DFT results

1. HgI₂ (mercuric iodide), nanosheet: DFT (LDA) calculated largest Eg near the Fermi energy 1.986 eV, calculated E_gap (HOMO-LUMO) 1.986 eV
2. zircon lutetium orthovanadate, W substituting for Lu (W(Lu)), 25% W: DFT-r2SCAN (remark: doubtful: differences from other cells or methods may come from unequal k-meshes, smearings or other settings) largest on-site spin moment 1.343 Bohr magnetons
3. Hf3NbAl8 (space group R3m): DFT-HSE06 density of electronic states g(E) within roughly 0.4 eV on either side of the Fermi level 0.332 states/eV per atom
4. In₃P₂Sb (space group No. 8), Sn substituting for In (Sn(In)) (site 1 of 6), 1 in 18: DFT-HSE06 (remark: doubtful: it includes the strain energy of another functional's geometry) ΔE_sub 1.20 eV